Simulation summary

- slab model of the orthorhombic Pca21 ZrO2 (100) surface (free-standing, 6 cation layers), polar axis c, 1×2 cell, bare, doped with 2 N for O and 1 O vacancy per 51 Å² cell, dopants in the outermost cation layer: one-shot HSE06 on r2SCAN+rVV10 orbitals and geometries (remark: not checked against measurements; the doped film is only metastable; the k-mesh can miss a band edge) ionisation energy (face near the dopants) 7.28 eV, ionisation energy (far face) 7.86 eV, electron affinity (face near the dopants) 3.00 eV, electron affinity (far face) 3.58 eV, computed band gap (counting any surface states) 4.3 eV
- unsupported (211) nanosheet comprising 5 cationic layers of antipolar Pbca-HfO2, indexed on a 10.0 × 5.2 × 5.0 Å cell, with 4 H2O taken up on each face per 89 Å² cell: r2SCAN+rVV10 (remark: the same calculation in HSE06 missed its lab check; sensitive to the arrangement of H; the k-mesh can miss a band edge) ionisation energy (from the bulk band edge, face with the higher vacuum level) 6.77 eV, ionisation energy (from the bulk band edge, face with the lower vacuum level) 6.56 eV
- slab model of the orthorhombic Pca21 Hf0.5Zr0.5O2 (100) surface (free-standing, 4 cation layers), polar axis c, Hf and Zr in alternate planes, with 2 × (O replaced by 2 F) on each face per 26 Å² cell: r2SCAN+rVV10 (remark: the same calculation in HSE06 missed its lab check; the k-mesh can miss a band edge) ionisation energy (from the bulk band edge, polarization's positive face) 9.40 eV, ionisation energy (from the bulk band edge, polarization's negative face) 9.44 eV